Computed values

Compound	Space group	System	Theory	Remark	Result
Li₃NpSe₄	Fmmm, orthorhombic	-	DFT-PBEsol	-	density of states within about 0.4 eV of the Fermi energy 0.649 states/eV per atom; spin polarisation near the Fermi level 96.61 %; VRH shear modulus G 21.85 GPa; Young's modulus E in the Hill approximation 55.94 GPa; isotropic Poisson ratio (VRH) 0.280; isotropic aggregate V_P 3.513 km s⁻¹
Nb₂CN	P3̄m1, trigonal	(101̄0) biaxial strain, ε = +0.75%	rev-vdW-DF2	-	density of states within about 0.4 eV of the Fermi energy 0.405 states/eV per atom
AlSc7N8	R-3m	-	DFT-PBEsol	-	density of states within about 0.4 eV of the Fermi energy 0.036 states/eV per atom
ZrSi₃	Pm3̄m, cubic	-	PBEsol+SOC	-	density of states within about 0.4 eV of the Fermi energy 0.501 states/eV per atom
La₈Cu₂Ag	C2/m, monoclinic	(010) biaxial strain, ε = -2.4%	DFT-PBEsol	-	density of states within about 0.4 eV of the Fermi energy 1.089 states/eV per atom; E(ε) − E(0) 6.517 meV/atom; mean biaxial stress (tension positive) -1.497 GPa
Ti3MoCo2	P-3m1	-	DFT (r2SCAN)	-	density of states within about 0.4 eV of the Fermi energy 0.526 states/eV per atom; spin polarisation near the Fermi level 24.02 %; maximum local spin moment 1.179 μ_B
Sr3NiBi2O9	P-3m1	-	hybrid DFT (HSE06)	-	density of states within about 0.4 eV of the Fermi energy 0.070 states/eV per atom
SrFeCr₂O₈	P3̄m1, trigonal	-	DFT (LDA)	-	density of states within about 0.4 eV of the Fermi energy 0.266 states/eV per atom; spin polarisation near the Fermi level -98.41 %; maximum local spin moment 3.494 μ_B
Pd₃TaTeSe₇	Pm, monoclinic	+2.4% [001] uniaxial strain, lateral dimensions fixed	r²SCAN+D3(BJ)	-	density of states within about 0.4 eV of the Fermi energy 0.361 states/eV per atom
HfZrCu₂Ga₂	P6̄m2, hexagonal	under uniaxial strain of +1% in the [0001] direction	optB88-vdW	-	density of states within about 0.4 eV of the Fermi energy 0.678 states/eV per atom
PdRuF₆	P3̄, trigonal	-	DFT-PBEsol	-	density of states within about 0.4 eV of the Fermi energy 0.563 states/eV per atom; spin polarisation near the Fermi level -34.22 %; maximum local spin moment 0.949 μ_B
Pd₅AuSn₃	P6₃/mcm, hexagonal	pressurized to 2.5 GPa	DFT (r2SCAN)	-	density of states within about 0.4 eV of the Fermi energy 0.310 states/eV per atom
HfZrV6Ge4	Amm2	on the lattice of HfZrTi6Ge4	hybrid DFT (HSE06)	-	density of states within about 0.4 eV of the Fermi energy 0.352 states/eV per atom
FeCoAl₄O₈	F4̄3m, cubic	-	LDA+U	not the ground state	density of states within about 0.4 eV of the Fermi energy 0.211 states/eV per atom; spin polarisation near the Fermi level -100 %; maximum local spin moment 3.542 μ_B
Ta₃ReS₈	P6̄m2, hexagonal	(0001) biaxial strain, ε = +3%	rev-vdW-DF2	-	density of states within about 0.4 eV of the Fermi energy 0.621 states/eV per atom; E(ε) − E(0) 25.63 meV/atom; mean biaxial stress (tension positive) 7.083 GPa
VWS₃Se	P3m1, trigonal	pressurized to 2 GPa	MS-PBEl	-	density of states within about 0.4 eV of the Fermi energy 0.187 states/eV per atom; spin polarisation near the Fermi level -45.92 %; maximum local spin moment 0.950 μ_B